First-principles data

Calculations on the reaction [C7H17NO2Si]H* + MoO2Cl2 → [C7H17NO2Si]MoO2Cl* + HCl at a full inhibitor layer of (3-aminopropyl)triethoxysilane (bound by APTES + H* → SiC7H18NO2* + C2H6O; 1.4 per nm²) on a-SiO$_2$ (4.1 OH/nm²) (1.45 nm² cell, gas at 10 Pa) with transition-state theory on ωB97M-V//r²SCAN+rVV10 (remark: not checked against measurements; one patch of a glass that a learned potential made; the slab has a lower form; with estimated vibrations) yield a log10 of the net rate per site in s⁻¹, ignoring competing reactions (250 °C) of -4.2, a log10 of the net rate per site in s⁻¹, ignoring competing reactions (400 °C) of -3.3 and a log10 of the net rate per site in s⁻¹, ignoring competing reactions (550 °C) of -2.7.